DFT results

- Au6GeBi2 in P-3, Mn_Bi, 1 out of 6: DFT (PBEsol) substitution energy 0.76 eV